Q: What does HISS give for H_i in a-Ga-Zn-O (Ga:Zn = 5:1) (32 sampled sites that can trap electrons, Fermi level at the conduction band minimum) (remark: a learned potential made the glass)?
A: The share of sites most stable in charge state -1 is 78 % and the share of sites most stable in charge state +1 is 22 %.

Task: estimate the DD-PBE0 result for H_O in low-density a-InGaZnO$_4$ (4.75 g/cm³) (24 sampled sites that can trap electrons, Fermi level at the conduction band minimum) (remark: a learned potential made the glass; not checked against measurements).
Answer: share of sites most stable in charge state -1 88 % and share of sites most stable in charge state +1 12 %

Task: estimate the DD-PBE0 result for hydrogen interstitial in a-Ga$_2$O$_3$ (32 sampled sites that can trap electrons, Fermi level at the conduction band minimum) (remark: a learned potential made the glass).
Answer: share of sites most stable in charge state -1 100 %

Task: estimate the DD-PBE0 result for single hydrogen atom at an oxygen vacancy site in amorphous In-Ga-Zn oxide, cation ratio In:Ga:Zn = 1:3:2 (24 sampled sites that can trap electrons, Fermi level at the conduction band minimum) (remark: a learned potential made the glass; not checked against measurements).
Answer: share of sites most stable in charge state -1 67 % and share of sites most stable in charge state +1 33 %